wurtzite gallium nitride (space group P6_3mc), Ca-Li pair (Ca_Ga–Li_i), charge 0, atom: Li with 3 N at 1.85 to 1.94 Å and 6 Ga at 2.26 to 2.44 Å, part of the defect by PBEsol ΔSCF on r2SCAN geometries (remark: such values missed their lab check, which had only other elements) -> Li 1s core-level shift with respect to Li_Ga in the -2 charge state 2.87 eV